{"formula": "La6Si2PBr3", "sg": "C2/m", "xc": "r²SCAN+rVV10", "interband ε_2 averaged over 800–2500 nm": 7.3}
{"formula": "Ga3Ti4", "sg": "P63/m", "xc": "DFT (r2SCAN)", "interband ε_2 averaged over 800–2500 nm": 40}
{"formula": "Tb5Ge3C", "sg": "P63/mcm", "xc": "DFT (r2SCAN)", "interband ε_2 averaged over 800–2500 nm": 22}
{"formula": "InCa2SbP", "sg": "P21/m", "xc": "r²SCAN+rVV10", "interband ε_2 averaged over 800–2500 nm": 17}
{"formula": "Pd2RuY4", "sg": "R-3m", "xc": "DFT (r2SCAN)", "interband ε_2 averaged over 800–2500 nm": 37}
{"formula": "LaNiPdGa", "sg": "P-6m2", "xc": "DFT (r2SCAN)", "interband ε_2 averaged over 800–2500 nm": 26}
{"formula": "MgZn4Ga4", "sg": "I4/mmm", "xc": "DFT (r2SCAN)", "interband ε_2 averaged over 800–2500 nm": 76}
{"formula": "Nb2SnAgS4", "sg": "P-3m1", "xc": "DFT (r2SCAN)", "interband ε_2 averaged over 800–2500 nm": 8.4}
{"formula": "ZnWTi2", "sg": "P4/mmm", "xc": "DFT (r2SCAN)", "interband ε_2 averaged over 800–2500 nm": 28}
{"formula": "SnAu4Mg2", "sg": "C2/m", "xc": "DFT (r2SCAN)", "interband ε_2 averaged over 800–2500 nm": 68}
{"formula": "ThCr2Si2-type Ru2BaAs2", "sg": "I4/mmm", "xc": "DFT (r2SCAN)", "interband ε_2 averaged over 800–2500 nm": 15}
{"formula": "BaCuZnGe2", "sg": "I-4m2", "xc": "DFT (r2SCAN)", "interband ε_2 averaged over 800–2500 nm": 14}
{"formula": "Mo4ZnGaC2", "sg": "P-6m2", "xc": "DFT (r2SCAN)", "interband ε_2 averaged over 800–2500 nm": 29}
{"formula": "CuTiGe2", "sg": "P4/nmm", "xc": "DFT (r2SCAN)", "interband ε_2 averaged over 800–2500 nm": 31}
{"formula": "AuPt6W", "sg": "P4/mmm", "xc": "DFT (r2SCAN)", "interband ε_2 averaged over 800–2500 nm": 61}
{"formula": "SnIn7Sr2", "sg": "P-4m2", "xc": "DFT (r2SCAN)", "interband ε_2 averaged over 800–2500 nm": 28}